Task: estimate the GFN1-xTB (tight binding) result for IrRh7 [No. 225] (remark: without LO-TO splitting).
Answer: highest Γ-point phonon frequency 199 cm⁻¹

Q: What does hybrid DFT (HSE06) give for ScBN2 [No. 160]?
A: The mean atomic volume is 10.0 Å3/atom.

Task: estimate the hybrid DFT (HSE06) result for LiAgAl2Se4 [No. 82] (on the lattice of LiAgGa2Se4).
Answer: calculated minimum direct band gap 3.135 eV, Hill shear modulus 20.01 GPa, E_VRH 52.22 GPa, elastic stiffness constant C11 63.10 GPa, elastic stiffness constant C12 32.45 GPa and elastic stiffness constant C13 37.52 GPa

Task: estimate the DFT (PBEsol) result for Ni3Al4 [R-3m].
Answer: calculated band gap 0.00 eV

Q: What does DFT (LDA) give for bcc Ta (+0.5% biaxial strain in the (111) plane)?
A: The electronic DOS in a window of about ±0.2 eV centered on the Fermi energy is 1.316 states/eV per atom, the ⟨vF⟩ is 6.185 10⁵ m/s, the strain energy Es is 0.839 meV/atom and the mean in-plane stress (negative in compression) is 1.448 GPa.

Q: What does DFT (r2SCAN) give for TiCo4Al5 [No. 123]?
A: The ΔHf is -0.54 eV per atom.

Task: estimate the MACE-MPA-0 (machine-learned potential) result for PbCdTe2 [No. 156] (remark: without LO-TO splitting).
Answer: highest Γ-point phonon frequency 122 cm⁻¹

Task: estimate the DFT (r2SCAN) result for Zr2HfWN4 [No. 12].
Answer: ρ 10.89 g/cc, mean nearest-neighbor separation 2.205 Å, a 10.43 Å, lattice constant b 3.164 Å, c-axis lattice parameter 5.672 Å and β (conventional cell) 101.7 degrees

Task: estimate the PET-OMat-S (machine-learned potential) result for Mo6Co [R-3m] (at 1.5 GPa).
Answer: mean atomic volume 15.1 Å3/atom

Task: estimate the DFT (PBEsol) result for Ta2IrGe2 [P4/mbm].
Answer: mean atomic volume 15.8 Å3/atom

Task: estimate the DFT (r2SCAN) result for ZrNb3Si2 [No. 42] (+2% biaxial strain in the (010) plane).
Answer: a 5.258 Å, lattice constant b 8.853 Å, c-axis lattice parameter 8.968 Å, ρ 6.780 g/cc, mean nearest-neighbor separation 2.675 Å and shortest Nb–neighbor distance in the first coordination shell 2.672 Å

Q: What does DFT (PBEsol) give for TiCu5 [No. 216] (+0.5% uniaxial strain along [110])?
A: The mean atomic volume is 12.4 Å3/atom.

Q: What does DFT (r2SCAN) give for SrTaO2 [No. 12]?
A: The mean atomic volume is 13.4 Å3/atom.

Task: estimate the DFT (r2SCAN) result for CoIn3 [No. 136] (+1.5% uniaxial strain along [110]).
Answer: strain energy Es 1.650 meV/atom and uniaxial stress σ (positive in tension) 1.743 GPa

Task: estimate the MS-PBEl result for wolframite-type MnMoO4 [P2/c] (-1.5% biaxial strain in the (001) plane).
Answer: maximum atom-resolved spin moment 4.377 μ_B, strain energy Es 2.605 meV/atom and mean in-plane stress (negative in compression) -2.245 GPa

Task: estimate the rMGGAC result for Co2Au2CuSb [P-6m2] (remark: doubtful: the run may have ended in a false, metastable or unconverged electronic or spin state).
Answer: magnetic moment 0.33 μB per atom